Calculated properties

PdCu4Sb (F-43m), neutral Sb_Pd, 24-atom simulation cell, with respect to the elemental phases by hybrid DFT (HSE06) (remark: doubtful: it includes the strain energy of another functional's geometry) → formation energy E_f 0.86 eV
WSn3S5Se3 (Cm), neutral W_i, supercell size: 24 atoms by HISS → density of electronic states g(E) within roughly 0.4 eV on either side of the Fermi level 0.231 states/eV per atom
ordered Hf0.5Zr1.5S3 (C2/m), Se_S (site 2 of 2), substitution level 1/18 by AM05 (remark: doubtful: it includes the strain energy of another functional's geometry) → substitution energy E_sub 0.59 eV
ScTi3(001) surface (Pmmn), film thickness 15.7 Å by DFT (r2SCAN) → vacuum work function 3.41 eV
In3AlAsSb3 (Amm2), Pb substituting for Al, 1 in 4 by PET-OMat-S (machine-learned potential) → substitution energy E_sub 0.79 eV
Sc2CoAl4Ge2 (I4/mmm) by vdW-DF3-opt1 → density of electronic states g(E) within roughly 0.4 eV on either side of the Fermi level 0.312 states/eV per atom
PdAuNiSn2 (P3m1) by hybrid DFT (HSE06) (remark: doubtful: it includes the strain energy of another functional's geometry) → formation energy from the elements -0.32 eV/atom
ordered In0.5Al0.5N (Pmn21), neutral V_In (site 1 of 2), 32-atom simulation cell, with respect to the elemental phases by PET-OMat-S (machine-learned potential) → formation energy E_f 5.63 eV
Ti3V3C5N (P4/mmm), P substituting for C (site 3 of 3), 1 in 20 by DFT (r2SCAN) (remark: doubtful: the cells may be in different spin or electronic states, so their differences needn't come from the stated change) → density of electronic states g(E) within roughly 0.4 eV on either side of the Fermi level 0.426 states/eV per atom, spin polarization near the Fermi level 14.47 %, total magnetic moment per cell 2.892 μB, maximum atom-resolved spin moment 1.241 μB
NbRuNiAl (I-4m2), Co substituting for Ru, 1 in 8 by SOGGA11 → density of electronic states g(E) within roughly 0.4 eV on either side of the Fermi level 0.725 states/eV per atom, total magnetic moment per cell 0.005 μB, maximum atom-resolved spin moment 0.003 μB
Nb10LiGa7 (Cm), two widely spaced dopants by DFT-PBEsol (remark: doubtful: the cells may differ in a second way, such as a distortion that only some of them made, so their differences needn't come from the stated change) → E_int of the pair (< 0 for attraction) -0.970 eV
Rh2NiGe(110) surface (Fm-3m), film thickness 4.2 Å by hybrid DFT (HSE06) (remark: doubtful: it includes the strain energy of another functional's geometry) → surface energy 1.41 J m-2
ordered TiNbSi1.25Ge0.75 (Pm), Sb_Si (site 3 of 5), substitution level 1/10 by hybrid DFT (HSE06) (remark: doubtful: it includes the strain energy of another functional's geometry) → substitution energy E_sub 1.21 eV
WSi4C5 (R3m), Nb substituting for W, 1 in 4 by hybrid DFT (HSE06) → density of electronic states g(E) within roughly 0.4 eV on either side of the Fermi level 0.146 states/eV per atom
ZnCr2Te4 (Fd-3m), neutral V_Cr, 28-atom simulation cell, with respect to the elemental phases by DFT-PBEsol → formation energy E_f 1.31 eV
calcium peroxide (CaO2) (C2/c), (010) facet, film thickness 7.1 Å by hybrid DFT (HSE06) → surface energy 1.28 J m-2
CaLaNiCu(010) surface (Amm2), film thickness 3.9 Å by HSEsol → calculated band gap 0.00 eV
HfPt5Al (P4/mmm), neutral Al_i, supercell size: 28 atoms by OFR2 → density of electronic states g(E) within roughly 0.4 eV on either side of the Fermi level 0.141 states/eV per atom
Au2Cu8Si (C2/m), (100) surface, 12.7 Å film by HISS (remark: doubtful: it includes the strain energy of another functional's geometry) → surface energy 1.36 J m-2
pyrite-type MgSe2 (Pa-3), Br_Se, substitution level 1/16 by DFT (LDA) → total magnetic moment per cell 1 μB, maximum atom-resolved spin moment 0.596 μB
NiGeO3(0001) surface (R-3), film thickness 18.2 Å by HISS → magnetization M 0.40 Bohr magnetons per atom
Cd3S2Se (P63mc) by HLE16 → calculated band gap 2.12 eV
V3W (Fm-3m), (110) surface, 10.6 Å film by hybrid DFT (HSE06) → calculated band gap 0.00 eV
A15 Ta3Au by hybrid DFT (HSE06) (remark: doubtful: the average over energy may be far from the value at the Fermi level itself, and can even change the other way) → density of electronic states g(E) within roughly 0.4 eV on either side of the Fermi level 0.893 states/eV per atom